DFT-PBEsol predicts that the (100) surface of Zn2Ga2Al3 (C2/m) (22.8 Å film) has an electronic DOS in a window of about ±0.2 eV centered on the Fermi energy of 0.370 states/eV per atom.
SevenNet-l3i5 (machine-learned potential) predicts that orthorhombic Sr2Au (Pnnm) has a lowest ω_opt(Γ) (< 0 if imaginary) of 28.94 cm^-1.
mBEEF predicts that hexagonal LaScO3 (P-6m2) (remark: doubtful: it includes the strain energy of another functional's geometry) has an E_f of -3.5 eV per atom.
DFT (r2SCAN) gives the (101) surface of Sc3PdGa2 (P4/mmm) (12.6 Å film) an electronic DOS in a window of about ±0.2 eV centered on the Fermi energy of 0.618 states/eV per atom.
hybrid DFT (HSE06) gives iridium on the ruthenium site (site 1 of 2) in tetragonal Ru2CoNiAl4 (P4/mmm) (on 1 of 8 sublattice sites) an electronic DOS in a window of about ±0.4 eV centered on the Fermi energy of 0.156 states/eV per atom.
hybrid DFT (HSE06) gives the (10-10) face of hexagonal TiNbSi (P-62m) (film 11.7 angstroms in thickness) an electronic DOS in a window of about ±0.2 eV centered on the Fermi energy of 0.555 states/eV per atom.
HISS predicts that chlorine on the bromine site in a sheet of ZrS2Br2 (with 25% chlorine) (remark: doubtful: the result may have an error that comes from the set-up or the analysis) has an electron affinity of 4.3 eV.
rVV10 gives a neutral Se vacancy (site 4 of 7) in Hf2Ta2SSe7 (P3m1) (36-atom cell, from the pure elements) (remark: doubtful: the cell's symmetry or starting geometry may have kept it from a lower structure) a ΔEf of 3.4 eV.
PET-OMat-S (machine-learned potential) gives monoclinic Pd5Te2 (C2/m) a volume per atom of 18 Å^3/atom.
r2SCAN+SOC predicts that hafnium on the vanadium site in tetragonal V4Cr3Ir (P4/mmm) (on 1 of 16 sublattice sites) has an electronic DOS in a window of about ±0.4 eV centered on the Fermi energy of 0.593 states/eV per atom.
DFT-PBEsol gives the (100) face of tetragonal PtNi2Ga (I-4m2) (film 5.6 angstroms in thickness) a calculated energy band gap of 0.0 eV.
vdW-DF-cx gives Mg6MnGa2 (P-62m) (remark: not the ground state) an electronic DOS in a window of about ±0.2 eV centered on the Fermi energy of 0.617 states/eV per atom, a spin polarization around the Fermi energy of -47.09 % and a max. atomic spin moment ms of 3.320 μB.